Crystal & Case & Theory & Remark & Result \\
\hline
the reaction RuO(C2H4)F3* → RuOF3* + C2H4* on Ru(0001) & - & r2SCAN+rVV10//rev-vdW-DF2 & the same calculation in rev-vdW-DF2 missed its lab check; only an estimate, as no saddle converged; further bonds break past the saddle & transition-state energy relative to the adsorbed reactant 0.33 eV \\
Re(0001) with 1.0 F per nm² on its terrace & etch step *ReO3 + *F → ReO3F(g) (the Re is an adatom, and takes F from the terrace), 1.05 nm² cell & RPBE//r2SCAN+rVV10 & not checked against measurements & activation energy Ea 0.69 eV; overall barrier including desorption (largest rise from any state to a later one) 0.75 eV \\